Calculated properties

Compound, Case, Functional, Remark, Result
O vacancy near the Si(001)/SiO2 boundary (model no. 2), "1.4 Å into the Si from interface 1, total charge 0, reaction: Si-Si + H2 → Si-H + H-Si", r2SCAN, one path at one site in one model; may include a change elsewhere in the stack; the reactants have a lower arrangement; not checked against measurements, "E_IS − E(site⁰) − E(H2, gas) 0.11 eV"
regular network Al-O bond near the interface of a-In3GaZn2O8 with an a-Al2O3 overlayer, "2.8 Å into the amorphous Al2O3 from interface 2, total charge 0, reaction: Al-O + H2 → Al-H + H-O", RPBE, one path at one site in one model; not checked against measurements, "E_IS − E(site⁰) − E(H2, gas) 1.82 eV; energy of the transition state with respect to the neutral site plus free H2 2.55 eV"
regular network Hf-O bond near the interface of a-InGaZn4O7 with an a-HfO2 overlayer, "1.7 Å into the amorphous HfO2 from interface 2, total charge 0, reaction: Hf-O + H2 → Hf-H + H-O", RPBE, one path at one site in one model; not checked against measurements, "E_IS − E(site⁰) − E(H2, gas) 2.53 eV; energy of the transition state with respect to the neutral site plus free H2 2.82 eV; energy of the reaction-path end point relative to the neutral site and H2 at infinite separation 2.26 eV"
oxygen vacancy near the Al2O3/Ge(001) interface, "0.4 Å into the amorphous Al2O3 from interface 1, the upper (001) face of Ge against Al2O3, total charge 0, reaction: among the atoms of the O vacancy + H2, a step that breaks Ge-H, Ge-H and Al-O and forms Ge-H, Ge-H, Ge-O, O-Al, Al-O and Al-H", HSE06, one path at one site in one model; not checked against measurements, "E_IS − E(site⁰) − E(H2, gas) 0.53 eV; energy of the reaction-path end point relative to the neutral site and H2 at infinite separation 1.09 eV"
regular network Hf-O bond near the interface of a-SiO2 with an a-HfO2 overlayer, "2.1 Å into the amorphous HfO2 from interface 1, total charge 0, reaction: Hf-O + H2 → Hf-H + H-O", HISS, one path at one site in one model; not checked against measurements, "E_IS − E(site⁰) − E(H2, gas) 0.36 eV; energy of the transition state with respect to the neutral site plus free H2 2.35 eV; energy of the reaction-path end point relative to the neutral site and H2 at infinite separation 2.01 eV"
regular In-O bond near the interface of amorphous Al2O3 on cubic bixbyite (Ia3̄) In2O3(001), "0.3 Å into the amorphous Al2O3 from interface 1, total charge 0, reaction: In-O + H2 → In-H + H-O", r2SCAN, one path at one site in one model; the bonds that change differ from those named; not checked against measurements, "E_IS − E(site⁰) − E(H2, gas) 1.05 eV; energy of the transition state with respect to the neutral site plus free H2 1.28 eV"
a regular Al-O bond near the interface of amorphous Al2O3 on amorphous InGaZnO4, "0.3 Å into the amorphous InGaZnO4 from interface 1, total charge 0, reaction: among the atoms of Al-O + H2, a step that breaks In-O, Zn-O, Zn-O and H-H and forms Zn-O, Zn-H, Zn-O and O-H", r2SCAN, one path at one site in one model; not checked against measurements, "E_IS − E(site⁰) − E(H2, gas) 0.35 eV; energy of the reaction-path end point relative to the neutral site and H2 at infinite separation 1.23 eV"
a regular Al-O bond near the interface of amorphous Al2O3 on amorphous InGa3Zn2O8, "0.8 Å into the amorphous Al2O3 from interface 2, total charge 0, reaction: Al-O + H2 → Al-H + H-O", r2SCAN, one path at one site in one model; not checked against measurements, "E_IS − E(site⁰) − E(H2, gas) 0.98 eV; energy of the transition state with respect to the neutral site plus free H2 1.26 eV; energy of the reaction-path end point relative to the neutral site and H2 at infinite separation 1.11 eV"